First-principles data

DFT-HSE06 run on GeSSe, sheet, +1.2% uniaxial strain in its plane, at right angles to a shortest lattice vector finished: computed lowest direct bandgap = 1.388 eV